baddeleyite (O2Zr), complex formed by a chlorine-on-oxygen substitution and a silicon-on-zirconium substitution (Cl_{O}–Si_{Zr}), charge 0, spin 1/2, on the O site with 3 Zr at a mean 2.09 Å, about C1 symmetry, nucleus: Zr with 7 O at 2.05 to 2.32 Å, 5.65 Å from the atom with the most spin by PBEsol on HSE06 geometries (remark: not checked against measurements; this charge is never the stable one) => quadrupole coupling eQVzz/h of ⁹¹Zr -25.3 MHz
HfO4Zr [Pc, no. 7], complex formed by a lanthanum-on-zirconium substitution and a silicon-on-hafnium substitution (La_{Zr}–Si_{Hf}), polar orthorhombic phase, Hf and Zr in alternate (001) planes, charge 0, spin 1/2, about C1 symmetry, nucleus: Zr with 7 O at 2.03 to 2.41 Å, 2.05 Å from the atom with the most spin by DD-PBE0 on HSE06 geometries (remark: a lower, rearranged state exists; the sign means little, as η is near 1) => quadrupole coupling eQVzz/h of ⁹¹Zr -30.3 MHz